DFT results

When an In atom (bonded to 6 O at 2.12 to 2.25 Å) in amorphous indium gallium oxide with an atomic In:Ga ratio of 1:5 (defect-free, melt-quenched sample 6) is calculated with HSE06 on r2SCAN geometries (remark: such values missed their lab check, which had only other elements; a learned potential made the glass), the C_Q (e²qQ/h) of ¹¹⁵In is -126 MHz.
We ran r2SCAN meta-GGA on an In atom (bonded to 6 O; 2.63 Å from the defect) at interstitial H (charge -1; as a hydroxyl; nearest metals In at 2.6 Å, In at 2.6 Å, In at 2.7 Å, Zn at 2.9 Å and In at 2.9 Å) in amorphous indium zinc oxide with an atomic In:Zn ratio of 5:1 (remark: such values missed their lab check, which had only other elements; a learned potential made the glass; it may ionize in a larger cell; metals trap two of the electrons, and in HSE06 such forms are almost never as stable as charge +1; includes a lasting rearrangement of the glass) and found that its C_Q (e²qQ/h) of ¹¹⁵In is 63 MHz and its quadrupolar asymmetry parameter η_Q is 0.35.
We ran HSE06 on r2SCAN geometries on an In atom (bonded to 6 O at 2.02 to 2.57 Å) in amorphous In-Ga oxide (In:Ga = 2:1) (defect-free, quenched sample 5) (remark: such values missed their lab check, which had only other elements; a learned potential made the glass) and found that its C_Q (e²qQ/h) of ¹¹⁵In is -334 MHz.
We ran HSE06 on r2SCAN geometries on an In atom (bonded to 5 O; 3.27 Å from the defect) at interstitial H (charge +1; as a hydroxyl; nearest metals In at 2.5 Å, Zn at 2.5 Å, Zn at 2.5 Å, Ga at 2.8 Å and Zn at 3.1 Å) in amorphous InGaZnO4 (remark: such values missed their lab check, which had only other elements; a learned potential made the glass) and found that its C_Q (e²qQ/h) of ¹¹⁵In is 195 MHz.
We ran r2SCAN meta-GGA on an In atom (bonded to 5 O; 3.11 Å from the defect) at interstitial H (charge +1; as a hydroxyl; nearest metals Ga at 2.3 Å, Ga at 2.6 Å, In at 2.6 Å, In at 3.0 Å and Ga at 3.0 Å) in amorphous phase of In-Ga-Zn-O with 2:3:1 cation stoichiometry (remark: such values missed their lab check, which had only other elements; a learned potential made the glass) and found that its C_Q (e²qQ/h) of ¹¹⁵In is 167 MHz and its quadrupolar asymmetry parameter η_Q is 0.73.
We ran LAK on r2SCAN geometries on an In atom (bonded to 5 O; to 6 O without the defect; 2.34 Å from the defect) at an O vacancy (charge +2; the missing O was bonded to 2 In and 2 Ga; nearest metals Ga at 2.2 Å, Ga at 2.3 Å, In at 2.3 Å, In at 2.4 Å and Ga at 3.6 Å) in amorphous indium gallium oxide with an atomic In:Ga ratio of 3:1 (remark: such values missed their lab check, which had only other elements; a learned potential made the glass) and found that its C_Q (e²qQ/h) of ¹¹⁵In is 189 MHz.
We ran HSE06 on r2SCAN geometries on an In atom (bonded to 5 O at 2.03 to 2.17 Å) in amorphous In₂O₃ (defect-free, melt-quenched sample 5) (remark: such values missed their lab check, which had only other elements; a learned potential made the glass) and found that its C_Q (e²qQ/h) of ¹¹⁵In is 157 MHz.
We ran r2SCAN meta-GGA on an In atom (bonded to 5 O and 1 H; to 6 O without the defect; 2.26 Å from the defect) at an O vacancy holding two H (charge +2; as one H on metal and a hydroxyl; the missing O was bonded to 4 In; nearest metals In at 2.1 Å, In at 2.3 Å, In at 2.3 Å, In at 2.7 Å and Zn at 3.7 Å) in amorphous In-Zn oxide (In:Zn = 2:1) (remark: such values missed their lab check, which had only other elements; a learned potential made the glass) and found that its C_Q (e²qQ/h) of ¹¹⁵In is 267 MHz and its quadrupolar asymmetry parameter η_Q is 0.65.
When an In atom (neighbours O at 2.14, 2.25, 2.25, 2.41 and 2.57 Å; H at 1.75 Å; nearest metal Zn at 3.06 Å; 1.75 Å from the defect) at an O vacancy holding one H (charge -1; as H on metal; the missing O was bonded to 4 In; nearest metals In at 2.0 Å, In at 2.5 Å, In at 2.5 Å, Ga at 2.7 Å and In at 3.2 Å) in amorphous In-Ga-Zn oxide (In:Ga:Zn = 10:1:1) is calculated with LAK on r2SCAN geometries (remark: such values missed their lab check, which had only other elements; a learned potential made the glass; it may ionize in a larger cell; metals trap two of the electrons, and in HSE06 such forms are almost never as stable as charge +1; includes a lasting rearrangement of the glass), the C_Q (e²qQ/h) of ¹¹⁵In is -434 MHz and the quadrupolar asymmetry parameter η_Q is 0.29.
When an In atom (with a share of the trapped electrons; neighbours O at 2.09, 2.13, 2.16 and 2.63 Å; nearest metal Zn at 2.65 Å; 3.57 Å from the defect) at interstitial H (charge -1; as a hydroxyl; nearest metals Zn at 2.3 Å, Zn at 2.4 Å, Zn at 2.5 Å, Zn at 2.5 Å and Zn at 2.5 Å) in amorphous In-Zn oxide (In:Zn = 1:3) is calculated with r2SCAN meta-GGA (remark: such values missed their lab check, which had only other elements; a learned potential made the glass; it may ionize in a larger cell; metals trap two of the electrons, and in HSE06 such forms are almost never as stable as charge +1), the C_Q (e²qQ/h) of ¹¹⁵In is -156 MHz and the quadrupolar asymmetry parameter η_Q is 0.77.
We ran r2SCAN meta-GGA on an In atom (with a share of the trapped electrons; neighbours O at 2.11, 2.22, 2.31 and 2.45 Å; nearest metal Ga at 2.69 Å; 3.39 Å from the defect) at interstitial H (charge -1; as a hydroxyl; nearest metals Ga at 2.4 Å, Ga at 2.5 Å, Ga at 2.7 Å, Ga at 2.8 Å and In at 3.2 Å) in amorphous indium gallium oxide with an atomic In:Ga ratio of 1:2 (remark: such values missed their lab check, which had only other elements; a learned potential made the glass; it may ionize in a larger cell; metals trap two of the electrons, and in HSE06 such forms are almost never as stable as charge +1) and found that its C_Q (e²qQ/h) of ¹¹⁵In is -424 MHz and its quadrupolar asymmetry parameter η_Q is 0.17.
When an In atom (bonded to 5 O; to 6 O without the defect; 2.26 Å from the defect) at an O vacancy (charge +2; the missing O was bonded to 2 In, 1 Ga and 1 Zn; nearest metals In at 2.3 Å, In at 2.3 Å, Ga at 2.3 Å, Zn at 2.4 Å and Ga at 3.6 Å) in amorphous phase of In-Ga-Zn-O with 3:2:1 cation stoichiometry is calculated with r2SCAN meta-GGA (remark: such values missed their lab check, which had only other elements; a learned potential made the glass; includes a lasting rearrangement of the glass), the C_Q (e²qQ/h) of ¹¹⁵In is -290 MHz and the quadrupolar asymmetry parameter η_Q is 0.33.
When an In atom (bonded to 5 O; 3.69 Å from the defect) at an O vacancy holding one H (charge +1; as H on metal; the missing O was bonded to 4 Zn; nearest metals Zn at 1.9 Å, Zn at 2.0 Å, Zn at 2.1 Å, Zn at 2.1 Å and Zn at 3.5 Å) in amorphous indium zinc oxide with an atomic In:Zn ratio of 1:5 is calculated with LAK on r2SCAN geometries (remark: such values missed their lab check, which had only other elements; a learned potential made the glass), the C_Q (e²qQ/h) of ¹¹⁵In is 234 MHz.
We ran LAK on r2SCAN geometries on an In atom (bonded to 5 O and 1 H; to 5 O without the defect; 2.14 Å from the defect) at an O vacancy holding one H (charge -1; as H on metal; the missing O was bonded to 3 In and 1 Ga; nearest metals Ga at 1.9 Å, In at 2.4 Å, In at 2.6 Å, In at 2.7 Å and In at 3.1 Å) in amorphous indium gallium oxide with an atomic In:Ga ratio of 1:1 (remark: such values missed their lab check, which had only other elements; a learned potential made the glass; it may ionize in a larger cell; metals trap two of the electrons, and in HSE06 such forms are almost never as stable as charge +1; includes a lasting rearrangement of the glass) and found that its C_Q (e²qQ/h) of ¹¹⁵In is -174 MHz.
When an In atom (bonded to 6 O; 3.65 Å from the defect) at an O vacancy (charge +2; the missing O was bonded to 3 In; nearest metals In at 2.3 Å, In at 2.4 Å, In at 2.8 Å, In at 3.6 Å and In at 3.6 Å) in amorphous phase of In-Ga-Zn-O with 4:1:1 cation stoichiometry is calculated with LAK on r2SCAN geometries (remark: such values missed their lab check, which had only other elements; a learned potential made the glass; includes a lasting rearrangement of the glass), the C_Q (e²qQ/h) of ¹¹⁵In is 132 MHz.
We ran r2SCAN meta-GGA on an In atom (bonded to 5 O; to 6 O without the defect; 2.39 Å from the defect) at an O vacancy holding one H (charge +1; as H on metal; the missing O was bonded to 1 In, 2 Ga and 1 Zn; nearest metals Ga at 1.8 Å, Zn at 2.1 Å, Ga at 2.3 Å, In at 2.4 Å and Ga at 3.5 Å) in amorphous phase of In-Ga-Zn-O with 1:4:1 cation stoichiometry (remark: such values missed their lab check, which had only other elements; a learned potential made the glass) and found that its C_Q (e²qQ/h) of ¹¹⁵In is 99 MHz and its quadrupolar asymmetry parameter η_Q is 0.72.
We ran LAK on r2SCAN geometries on an In atom (bonded to 6 O; 2.75 Å from the defect) at interstitial H (charge +1; as a hydroxyl; nearest metals Zn at 2.4 Å, Ga at 2.6 Å, Zn at 2.6 Å, Zn at 2.7 Å and In at 2.8 Å) in amorphous phase of In-Ga-Zn-O with 5:1:6 cation stoichiometry (remark: such values missed their lab check, which had only other elements; a learned potential made the glass) and found that its C_Q (e²qQ/h) of ¹¹⁵In is 187 MHz.
When an In atom (bonded to 6 O; to 5 O without the defect; 3.44 Å from the defect) at interstitial H (charge -1; as a hydroxyl; nearest metals In at 2.6 Å, Zn at 2.8 Å, In at 2.8 Å, In at 2.9 Å and In at 3.0 Å) in amorphous phase of In-Ga-Zn-O with 3:1:1 cation stoichiometry is calculated with r2SCAN meta-GGA (remark: such values missed their lab check, which had only other elements; a learned potential made the glass; it may ionize in a larger cell; metals trap two of the electrons, and in HSE06 such forms are almost never as stable as charge +1; includes a lasting rearrangement of the glass), the C_Q (e²qQ/h) of ¹¹⁵In is -191 MHz and the quadrupolar asymmetry parameter η_Q is 0.74.
When an In atom (with a share of the trapped electrons; neighbours O at 2.10, 2.14 and 2.15 Å; nearest metal Zn at 2.64 Å; 2.72 Å from the defect) at interstitial H (charge -1; as a hydroxyl; nearest metals Zn at 2.2 Å, Zn at 2.4 Å, Zn at 2.5 Å, In at 2.7 Å and In at 2.7 Å) in amorphous indium zinc oxide with an atomic In:Zn ratio of 1:2 is calculated with HSE06 on r2SCAN geometries (remark: such values missed their lab check, which had only other elements; a learned potential made the glass; metals trap two of the electrons, and in HSE06 such forms are almost never as stable as charge +1; includes a lasting rearrangement of the glass), the C_Q (e²qQ/h) of ¹¹⁵In is -197 MHz and the quadrupolar asymmetry parameter η_Q is 0.34.
We ran r2SCAN meta-GGA on an In atom (bonded to 5 O; 3.11 Å from the defect) at an O vacancy with one H 2.6 Å away (charge -1; as H on metal; the missing O was bonded to 3 In; the metals nearest to the vacant site are In at 1.7 Å, In at 1.8 Å, In at 2.3 Å, In at 3.1 Å and Ga at 3.4 Å) in amorphous phase of In-Ga-Zn-O with 2:1:1 cation stoichiometry (remark: such values missed their lab check, which had only other elements; a learned potential made the glass; it may ionize in a larger cell; metals trap two of the electrons, and in HSE06 such forms are almost never as stable as charge +1; the sign means little, as η is near 1) and found that its C_Q (e²qQ/h) of ¹¹⁵In is 185 MHz and its quadrupolar asymmetry parameter η_Q is 1.